Computed values

When Nb3FeBi6O18 in P1, triclinic is calculated with DFT (r2SCAN), the lowest q = 0 optical vibrational frequency among the two magnetically ordered states is 37 1/cm and the spin-phonon shift Δω_s-ph at q = 0 is 1 1/cm.
When FeKF4 in Cmcm, orthorhombic is calculated with r2SCAN+U, the lowest q = 0 optical vibrational frequency among the two magnetically ordered states is 86 1/cm and the spin-phonon shift Δω_s-ph at q = 0 is 12 1/cm.
We ran DFT (r2SCAN) on Ca2NbO4 in Pbam and found that its lowest q = 0 optical vibrational frequency among the two magnetically ordered states is 103 1/cm and its spin-phonon shift Δω_s-ph at q = 0 is 35 1/cm.